At the DFT-PBEsol level, a neutral oxygen vacancy defect (Vac(O)) (site 3 of 4) in ZrSnGe2O7 (space group C2, No. 5) (33-atom simulation cell) shows a calculated largest energy gap near the Fermi level of 2.497 eV and a calculated HOMO-LUMO energy gap ΔE_HL of 2.497 eV.
According to DFT-PBEsol, a selenium-on-chlorine substitution (Se(Cl)) in VBaO3Cl (space group Pnma, No. 62) (1-in-8 replacement) has a M_tot per cell of 1 μ_B and a largest single-site spin moment (m_max) of 0.638 μ_B.
At the DFT-PBEsol level, a neutral palladium antisite on the magnesium site (Pd(Mg)) in Pd9TiMg2 (space group P4/mmm, No. 123) (48-atom cell, μ_i = μ_i(pure element)) shows a ΔE_f of 1.70 eV.
According to rVV10, V2BaF12 (space group P1, No. 1) has a bulk elastic modulus of 19 GPa.
According to r²SCAN+D3(BJ)-ATM, Pd4Sc2LaMg(11-20) surface (space group R-3m, No. 166) (9.1 Å thick film) has a WF of 3.55 eV.
At the DFT-PBEsol level, CoTiAs(010) surface (space group Pnma, No. 62) (5.5 Å thick film) shows a WF of 4.38 eV.
At the r²SCAN+rVV10+SOC level, CuCsSe(100) surface (space group Cmcm, No. 63) (5.4 Å thick film) shows a calculated smallest valence-to-conduction band gap at the same k-point of 1.620 eV.
According to DFT-PBEsol, a (110)-oriented slab of Al5NiRh2Ru2 (thickness ≈ 8 Å, Cu substituted for the outermost Ru) has an electronic DOS in a window of about ±0.2 eV centered on the Fermi energy of 0.409 states/eV per atom.
At the r²SCAN+rVV10 level, ordered SnTe0.75S0.25 (space group Cmc21, No. 36) shows a reciprocal of the direction-averaged inverse hole effective mass of 0.442 m_e and an enthalpy of mixing ΔH_mix from the Pnma end members SnS and SnTe of 21.25 meV atom⁻¹.
According to DFT-HSE06, InZnCsCl6(11-20) surface (space group P312, No. 149) (6.5 Å thick film) has an ionization potential of 8.43 eV.
According to SCAN+rVV10, a neutral gallium vacancy defect (Vac(Ga)) (site 6 of 6) in Ga6InP7 (space group R3m, No. 160) (42-atom simulation cell) (remark: doubtful: the moment doesn't fit the electron count, so bands are partly filled on this k-mesh) has a M_tot per cell of 2.111 μ_B and a largest single-site spin moment (m_max) of 0.242 μ_B.
According to DFT-PBEsol, Sn2Fe2OsRuZr2 (space group P-42m, No. 111) has an electronic DOS in a window of about ±0.4 eV centered on the Fermi energy of 0.365 states/eV per atom and an enthalpy of mixing ΔH_mix from the P-43m end members ZrRuFeSn and ZrOsFeSn of -0.524 meV atom⁻¹.